First-principles data

formula, case, theory, remark, "energy of the final state relative to the neutral dangling bond alone, H2 in the gas and an electron at the conduction edge of GaAs [eV]"
an As dangling bond (backed by two Ga) near the interface of Al2O3 on As-terminated GaAs(001), "0.7 Å into the GaAs from interface 1, the upper As-terminated (001) face of GaAs against Al2O3, total charge -1, reaction: As-H + H in a bond of the channel → bare As + H2", r²SCAN, one path at one site in one model; the bonds that change differ from those named; the H2 is bound to the site; an end point may not be fully relaxed; the path dips below its end; not checked against measurements, -0.33